Simulation summary

Calculations on the (10-10) face of aluminum nitride (8.1 Å thick film) with GGA-PBEsol yield a VBM depth below vacuum of 5.69 eV. Experiment gives AlN (P63mc) an ionisation energy of 9.5 eV (air-exposed epitaxial film, unchanged after sputter and anneal, synchrotron ARUPS).